DFT results

Within r²SCAN ΔSCF on r²SCAN+rVV10 geometries, a surface Ga atom (bonded to 3 O, and to O of the adsorbate; 0.1 Å below the adsorbate-free surface's top heavy atom; Ga-O 1.81 to 1.87 Å, Ga-adsorbate O 1.89 Å) beside reacted HCOOH (split into CHO2 (on Ga) and H (on O)) on clean β-Ga<sub>2</sub>O<sub>3</sub>(010) surface (coverage 0.73 × 10¹⁴ cm⁻²) (remark: its lab check passed, but had no case like this; the surface is metastable, as it has a lower form; other products may be lower) is found to have an E<sub>B</sub>(Ga 2p3/2) − E<sub>B</sub>(substrate Ga 2p3/2) of 0.83 eV, a Ga 2p3/2 initial-state shift vs. the substrate line of 0.67 eV and a final-state (screening) contribution to the Ga 2p3/2 binding energy shift from the substrate line of 0.16 eV. A Ga atom (bonded to 3 C, and to As of the surface) of intact adsorbed GaEt3 on bare, unpassivated (110) GaAs (coverage 0.74 × 10¹⁴ cm⁻²) was studied in PBEsol ΔSCF on r²SCAN+rVV10 geometries (remark: its lab check passed, but had no case like this; at best metastable, as a reacted form is lower), where its E<sub>B</sub>(Ga 2p3/2) − E<sub>B</sub>(substrate Ga 2p3/2) equals -0.90 eV.